trigonal yttrium oxyselenide (space group #164) by r2SCAN meta-GGA => density 5.54 g/cm³, energy above competing phases -86 meV/atom, cohesive energy 6.70 eV/atom
211 MAX phase Zr₂AlC by r2SCAN meta-GGA => density 5.29 g/cm³, energy above competing phases 49 meV/atom, cohesive energy 6.38 eV/atom, states at Fermi level 0.29 per eV per atom [measured: density = 5.3 g/cm³ (theoretical density from lattice parameters)]
monoclinic CaTiGeO₅ (space group #15) by r2SCAN meta-GGA => density 4.13 g/cm³, energy above competing phases -16 meV/atom, cohesive energy 5.97 eV/atom
delafossite silver cobalt oxide (space group #166), NSP calculation by r2SCAN meta-GGA => density 7.59 g/cm³, cohesive energy 4.32 eV/atom
hexagonal CeNiTl (space group #189) by GGA-PBEsol => density 10.87 g/cm³, states at Fermi level 1.01 per eV per atom
CsP3O8 (space group P-1) by r2SCAN+rVV10 => density 3.01 g/cm³, energy above competing phases 46 meV/atom, cohesive energy 5.11 eV/atom
monoclinic palladium selenate (space group #15) by r2SCAN+U => density 4.49 g/cm³, energy above competing phases 77 meV/atom
monoclinic CoIn₂Si₂ (space group #12) by r2SCAN meta-GGA => density 6.60 g/cm³, energy above competing phases 353 meV/atom, cohesive energy 3.66 eV/atom, states at Fermi level 0.48 per eV per atom
orthorhombic BaCaMgSb₂ (space group #36) by r2SCAN+rVV10 => density 4.47 g/cm³, energy above competing phases -46 meV/atom, cohesive energy 3.53 eV/atom
triclinic NaNdBr₄ (space group #2) by r2SCAN meta-GGA => density 4.27 g/cm³, energy above competing phases 19 meV/atom
monoclinic ScGaO₃ (space group #12) by r2SCAN meta-GGA => density 4.59 g/cm³, energy above competing phases 0 meV/atom, cohesive energy 6.05 eV/atom
YCI (space group C2/m) by optB86b-vdW => density 5.17 g/cm³, energy above competing phases -35 meV/atom, states at Fermi level 0.31 per eV per atom
stannite silver zinc tin sulfide by r2SCAN+rVV10 => density 4.86 g/cm³, energy above competing phases 27 meV/atom, cohesive energy 3.44 eV/atom [measured: Ag2ZnSnS4 (pirquitasite, I-4): density = 4.822 g/cm³ (X-ray density, natural mineral)]
BaNiS2 (space group P4/nmm) by optB86b-vdW => density 5.09 g/cm³, energy above competing phases 9 meV/atom, states at Fermi level 0.34 per eV per atom [measured: density = 4.94 g/cm³ (tetragonal, single crystal, directly measured density)]
monoclinic Er₅Rh₂O₁₂ (space group #12) by r2SCAN meta-GGA => density 8.52 g/cm³, energy above competing phases 4 meV/atom
orthorhombic TiV₃ (space group #65) by GGA-PBEsol => density 6.04 g/cm³, energy above competing phases 64 meV/atom, states at Fermi level 1.73 per eV per atom
rhombohedral Sr₂AsCl (space group #166) by r2SCAN+rVV10 => density 3.87 g/cm³, energy above competing phases 24 meV/atom, cohesive energy 4.06 eV/atom
hexagonal TiCrC₂ (space group #194) by r2SCAN meta-GGA => density 5.65 g/cm³, energy above competing phases 60 meV/atom, cohesive energy 6.27 eV/atom, states at Fermi level 0.08 per eV per atom
orthorhombic Y₂Cu₂Sn (space group #65) by r2SCAN meta-GGA => density 6.63 g/cm³, energy above competing phases 42 meV/atom, cohesive energy 4.36 eV/atom, states at Fermi level 0.71 per eV per atom
rhombohedral Bi₃AsTe₃S₃ (space group #160) by rev-vdW-DF2 => density 6.85 g/cm³, energy above competing phases 24 meV/atom
ZnBe3Te4 (space group I-42m) by r2SCAN meta-GGA => density 5.21 g/cm³, energy above competing phases 10 meV/atom, cohesive energy 3.22 eV/atom
rhombohedral Bi₄SeS₂ (space group #166) by DFT-LDA => density 8.51 g/cm³, energy above competing phases 32 meV/atom, states at Fermi level 0.13 per eV per atom
hexagonal KZnSb (space group #194) by r2SCAN meta-GGA => density 4.02 g/cm³, energy above competing phases -107 meV/atom, cohesive energy 2.15 eV/atom
As2Se3 (space group C2/m) by r2SCAN+rVV10 => density 5.31 g/cm³, energy above competing phases 14 meV/atom, cohesive energy 2.97 eV/atom [measured: As2Se3 (monoclinic, P21/c): density = 4.85 g/cm³ (single crystal, 293 K); As2Se3 (phase not stated): cohesive energy = 2.93 eV per atom (heats of formation)]
trigonal KAgGeF₆ (space group #149) by r2SCAN+rVV10 => density 3.82 g/cm³, energy above competing phases 44 meV/atom, cohesive energy 4.02 eV/atom
orthorhombic K₂MnTe₂ (space group #72) by r2SCAN meta-GGA => density 3.54 g/cm³, energy above competing phases -39 meV/atom, cohesive energy 2.99 eV/atom
hexagonal PmAl₃ (space group #194) by r2SCAN meta-GGA => density 4.52 g/cm³, energy above competing phases -36 meV/atom, states at Fermi level 0.31 per eV per atom
orthorhombic MnCoGe (space group #62) by r2SCAN meta-GGA => density 7.95 g/cm³, energy above competing phases 22 meV/atom, cohesive energy 4.15 eV/atom, states at Fermi level 0.16 per eV per atom
rhombohedral Rb₃CuTe₂ (space group #167) by r2SCAN+rVV10 => density 3.59 g/cm³, energy above competing phases 57 meV/atom, cohesive energy 2.84 eV/atom
orthorhombic ScPdP (space group #62) by r2SCAN meta-GGA => density 6.40 g/cm³, energy above competing phases -58 meV/atom, cohesive energy 5.17 eV/atom, states at Fermi level 0.03 per eV per atom
monoclinic Li₄CoTeO₆ (space group #5) by r2SCAN+U => density 4.61 g/cm³, energy above competing phases -23 meV/atom
orthorhombic ordered Cd₀.₅Zn₀.₅Sb (space group #19) by r2SCAN meta-GGA => density 6.50 g/cm³, energy above competing phases 22 meV/atom, cohesive energy 1.98 eV/atom